r2SCAN+rVV10 gives ordered In<sub>0.75</sub>Ga<sub>0.25</sub>P in P-43m a shallow-donor binding energy in the hydrogenic effective-mass approximation of 8.5 meV, an effective Bohr radius of a hydrogenic donor of 68.5 Å and a static permittivity ε<sub>s</sub> in the screened Coulomb potential of a point charge of 12.4. r2SCAN gives CuAlSnS<sub>4</sub>(121) in Imma a surface formation energy of 0.54 J/m^2. HSE06 predicts that Ga<sub>2</sub>GeSe in I-42d has a ΔE<sub>f</sub> of -0.35 eV per atom. r2SCAN predicts that the (100) surface of Co21Ga2B6 in Fm-3m has a surface formation energy of 2.38 J/m^2. r2SCAN predicts that Th2Mo2C3 in C2/m has a bulk elastic modulus of 163 GPa. r2SCAN+rVV10 predicts that CaPo in Fm-3m has a minimum surface energy among terminations of the (111) plane of 0.914 J/m^2. r2SCAN, against HSE06's band edges gives V on Sc's site in wolframite-type ScTaO4 in P2/c a donor ionisation energy (E<sub>C</sub> − E<sub>D</sub>) of 2.99 eV, an acceptor ionisation energy (E<sub>A</sub> − E<sub>V</sub>) of 4.12 eV, an energy separation between the deepest defect level and the nearest band edge of 2.81 eV, a defect-related photoluminescence (PL) peak energy of 1.98 eV and a classical energy barrier to non-radiative capture at the defect of 0.97 eV. HSE06 predicts that Bi<sub>8</sub>In<sub>3</sub>Nb<sub>4</sub>AsO<sub>28</sub> in P2/m has a volume of 13.8 Å3/atom.